First-principles data

When Y3ScSn2 (space group Ibam) is calculated with r2SCAN meta-GGA, the main component Vzz of the EFG tensor at Sc is -1.84 ×10²¹ V/m², the Sc-site field-gradient asymmetry parameter is 0.51, the abs(CQ) for Sc is 9.81 MHz, the highest ν_NQR(Sc) is 2.05 MHz, the main component Vzz of the EFG tensor at Sn is 2.70 ×10²¹ V/m² and the Sn-site field-gradient asymmetry parameter is 0.22.
When LaNiCuSi2 (space group I-4m2) is calculated with r2SCAN meta-GGA, the main component Vzz of the EFG tensor at La is 0.97 ×10²¹ V/m², the La-site field-gradient asymmetry parameter is 0.00, the abs(CQ) for La is 4.84 MHz, the highest ν_NQR(La) is 1.04 MHz, the main component Vzz of the EFG tensor at Ni is -0.27 ×10²¹ V/m² and the Ni-site field-gradient asymmetry parameter is 0.00.
When BaMg4AgIn2 (space group R-3m) is calculated with r2SCAN meta-GGA, the main component Vzz of the EFG tensor at In is 9.64 ×10²¹ V/m², the In-site field-gradient asymmetry parameter is 0.00, the abs(CQ) for In is 180 MHz and the highest ν_NQR(In) is 30.0 MHz.
When Ca3Y3AgTe8 (space group R-3m) is calculated with r²SCAN+rVV10, the main component Vzz of the EFG tensor at Y is 4.30 ×10²¹ V/m² and the Y-site field-gradient asymmetry parameter is 0.14.
When Y2Cu4AuGa3 (space group P-4m2) is calculated with r2SCAN meta-GGA, the main component Vzz of the EFG tensor at Y is 2.61 ×10²¹ V/m² and the Y-site field-gradient asymmetry parameter is 0.30.
When ZrSnS3 (space group Pnma) is calculated with r²SCAN+rVV10, the main component Vzz of the EFG tensor at Zr is -1.05 ×10²¹ V/m², the Zr-site field-gradient asymmetry parameter is 0.09, the abs(CQ) for Zr is 4.45 MHz, the highest ν_NQR(Zr) is 1.33 MHz, the main component Vzz of the EFG tensor at Sn is -11.8 ×10²¹ V/m² and the Sn-site field-gradient asymmetry parameter is 0.70.
We ran r2SCAN meta-GGA on Zr6RuIn2 (space group P-62m) and found that its main component Vzz of the EFG tensor at Ru is 16.2 ×10²¹ V/m², its Ru-site field-gradient asymmetry parameter is 0.00, its abs(CQ) for Ru is 180 MHz, its highest ν_NQR(Ru) is 54.1 MHz, its main component Vzz of the EFG tensor at In is 16.9 ×10²¹ V/m² and its In-site field-gradient asymmetry parameter is 0.00.
We ran r²SCAN+U on KNa2PuBr6 (space group R3) and found that its main component Vzz of the EFG tensor at K is 0.55 ×10²¹ V/m², its K-site field-gradient asymmetry parameter is 0.16, its abs(CQ) for K is 0.806 MHz and its highest ν_NQR(K) is 0.405 MHz.
When Ba3Zn2Ga3 (space group C2/m) is calculated with r2SCAN meta-GGA, the main component Vzz of the EFG tensor at Zn is 7.29 ×10²¹ V/m², the Zn-site field-gradient asymmetry parameter is 0.47, the abs(CQ) for Zn is 21.5 MHz and the highest ν_NQR(Zn) is 6.20 MHz.
We ran r2SCAN meta-GGA on BaSr2Ga2 (space group P4/mbm) and found that its main component Vzz of the EFG tensor at Ba is 8.86 ×10²¹ V/m², its Ba-site field-gradient asymmetry parameter is 0.00, its abs(CQ) for Ba is 50.6 MHz, its highest ν_NQR(Ba) is 25.3 MHz, its main component Vzz of the EFG tensor at Sr is 5.61 ×10²¹ V/m² and its Sr-site field-gradient asymmetry parameter is 0.04.
When Tl2MoF5 (space group C2/c) is calculated with r²SCAN+U, the main component Vzz of the EFG tensor at Tl is 5.17 ×10²¹ V/m², the Tl-site field-gradient asymmetry parameter is 0.71, the main component Vzz of the EFG tensor at Mo is 7.55 ×10²¹ V/m², the Mo-site field-gradient asymmetry parameter is 0.31, the abs(CQ) for Mo is 4.02 MHz and the highest ν_NQR(Mo) is 1.18 MHz.
We ran r2SCAN meta-GGA on ordered NaMg0.5Zn0.5F3 (space group P2_1/c) and found that its main component Vzz of the EFG tensor at Na is -0.62 ×10²¹ V/m², its Na-site field-gradient asymmetry parameter is 0.38, its abs(CQ) for Na is 1.56 MHz, its highest ν_NQR(Na) is 0.798 MHz, its main component Vzz of the EFG tensor at Mg is 0.13 ×10²¹ V/m² and its Mg-site field-gradient asymmetry parameter is 0.90.
When Fe2Rh4Pt3 (space group P-1) is calculated with r2SCAN meta-GGA, the main component Vzz of the EFG tensor at Fe is 1.15 ×10²¹ V/m² and the Fe-site field-gradient asymmetry parameter is 0.36.
When Cs2RbTlF4 (space group P2/m) is calculated with r2SCAN meta-GGA, the main component Vzz of the EFG tensor at Rb is 2.96 ×10²¹ V/m², the Rb-site field-gradient asymmetry parameter is 0.25, the abs(CQ) for Rb is 9.55 MHz, the highest ν_NQR(Rb) is 4.82 MHz, the main component Vzz of the EFG tensor at Tl is 3.22 ×10²¹ V/m² and the Tl-site field-gradient asymmetry parameter is 0.07.
We ran r²SCAN+rVV10 on BiSn3Se6 (space group P2_1/m) and found that its main component Vzz of the EFG tensor at Bi is 10.0 ×10²¹ V/m², its Bi-site field-gradient asymmetry parameter is 0.16, its abs(CQ) for Bi is 102 MHz and its highest ν_NQR(Bi) is 17.0 MHz.
We ran r2SCAN meta-GGA on Ni2Pt4Cu3 (space group C2/m) and found that its main component Vzz of the EFG tensor at Ni is 3.94 ×10²¹ V/m², its Ni-site field-gradient asymmetry parameter is 0.31, its abs(CQ) for Ni is 15.4 MHz and its highest ν_NQR(Ni) is 7.83 MHz.
We ran r2SCAN meta-GGA on Pd8Sb2Te (space group C2/m) and found that its main component Vzz of the EFG tensor at Sb is 4.88 ×10²¹ V/m², its Sb-site field-gradient asymmetry parameter is 0.70, its abs(CQ) for Sb is 64.1 MHz and its highest ν_NQR(Sb) is 17.8 MHz.
When Sr6Sn2NSe (space group Fm-3m) is calculated with r²SCAN+rVV10, the main component Vzz of the EFG tensor at Se is 0.00 ×10²¹ V/m².
When DyTl3 (space group Pm-3m) is calculated with r2SCAN meta-GGA, the main component Vzz of the EFG tensor at Dy is 0.00 ×10²¹ V/m², the main component Vzz of the EFG tensor at Tl is 29.1 ×10²¹ V/m² and the Tl-site field-gradient asymmetry parameter is 0.00.
We ran r²SCAN+U on NiV2O6·4H2O (space group C2/c) and found that its main component Vzz of the EFG tensor at Ni is -6.00 ×10²¹ V/m², its Ni-site field-gradient asymmetry parameter is 0.69, its abs(CQ) for Ni is 23.5 MHz, its highest ν_NQR(Ni) is 12.7 MHz, its main component Vzz of the EFG tensor at V is -4.85 ×10²¹ V/m² and its V-site field-gradient asymmetry parameter is 0.23.
We ran r2SCAN meta-GGA on Ni2PdZn4 (space group I4/mmm) and found that its main component Vzz of the EFG tensor at Ni is -1.25 ×10²¹ V/m², its Ni-site field-gradient asymmetry parameter is 0.28, its abs(CQ) for Ni is 4.88 MHz, its highest ν_NQR(Ni) is 2.47 MHz, its main component Vzz of the EFG tensor at Pd is 7.53 ×10²¹ V/m² and its Pd-site field-gradient asymmetry parameter is 0.00.
We ran r2SCAN meta-GGA on CaNi2In9 (space group P6/mmm) and found that its main component Vzz of the EFG tensor at Ca is -0.30 ×10²¹ V/m², its Ca-site field-gradient asymmetry parameter is 0.00, its abs(CQ) for Ca is 0.299 MHz, its highest ν_NQR(Ca) is 0.064 MHz, its main component Vzz of the EFG tensor at Ni is -1.01 ×10²¹ V/m² and its Ni-site field-gradient asymmetry parameter is 0.00.
We ran r²SCAN+rVV10 on TaS2 (space group P6_3/mmc) and found that its main component Vzz of the EFG tensor at Ta is -16.2 ×10²¹ V/m², its Ta-site field-gradient asymmetry parameter is 0.00, its abs(CQ) for Ta is 1238 MHz, its highest ν_NQR(Ta) is 265 MHz, its main component Vzz of the EFG tensor at S is -3.57 ×10²¹ V/m² and its S-site field-gradient asymmetry parameter is 0.00.
We ran r²SCAN+rVV10 on RuC4O4F6 (space group P-1) and found that its main component Vzz of the EFG tensor at Ru is 15.5 ×10²¹ V/m², its Ru-site field-gradient asymmetry parameter is 0.33, its abs(CQ) for Ru is 172 MHz and its highest ν_NQR(Ru) is 50.7 MHz.